DFT results

Q: What does HSE06//r2SCAN+rVV10 give for the reaction O(surface) + Br2(g) → 2 Br(surface) + 1/2 O2(g) on (111)-oriented bixbyite Y₂O₃ with 4.6 oxygen atoms per nm² of its clean surface exchanged for bromine at 2 Br per O (simulation cell with a 1.94 nm² cross-section parallel to the surface) (remark: not checked against measurements; a rebuilt layer, which a real surface needn't reach)?
A: The mean reaction energy (from zero up to this coverage) is -0.72 eV.

Task: estimate the r2SCAN ΔSCF on r2SCAN+rVV10 geometries result for a surface Cu atom (bonded to 7 Cu, and to O of the adsorbate; level with the adsorbate-free surface's top heavy atom; one of 3 alike) beside the adsorbed product of the step MoO2Cl2 → MoO2Cl* + Cl* on adsorbate-free Cu(110) (adsorbed at an areal density of 0.93/nm²) (remark: its lab check passed, but had no case like this; not fully relaxed in its magnetic state; the product may have lower forms).
Answer: core-level Cu 2p3/2 binding energy (from the Fermi level, calibrated to one measured line) 932.49 eV, core-level Cu 2p3/2 binding-energy shift (relative to the substrate's own line) -0.31 eV, initial-state part of the Cu 2p3/2 shift (relative to the substrate's own line) -0.43 eV and final-state (screening) part of the Cu 2p3/2 shift (relative to the substrate's own line) 0.12 eV